Computed values

MgAs4O8 (P-1) was studied in MACE-MPA-0 (machine-learned potential), where its energy of formation equals -1.43 eV per atom.

Within GLLB-SC, Hf2PdS6 (hafnium palladium sulfide) (P-1) is found to have a calculated smallest direct gap of 1.588 eV.

C8H6O2 (P21/c) was studied in rVV10, where its energy of formation equals -0.20 eV per atom.

Cd3Sn2SeTe4 (Cm) (on the lattice of Pb3Sn2SeTe4) was studied in DFT (PBEsol), where its calculated band gap equals 0.23 eV.